First-principles data

- S substituting for Ti at the coincidence interface of C54 TiSi2(001) with Ru(0001), most stable site, one solute atom per 0.79 nm², matched at 1:3 surface cells, rotated by 29.9°, Ru strained by 2% and 1.4%, with a the shortest axis and c the longest: r2SCAN meta-GGA (remark: an idealized interface, with no sites tried inside the Ru) closest S-Ru separation at the solute atom 2.23 angstrom, closest S-Si separation at the solute atom 2.84 angstrom, Bader charge of the sulfur solute -0.52 e, volume of the Voronoi polyhedron around the S solute 14.3 Å³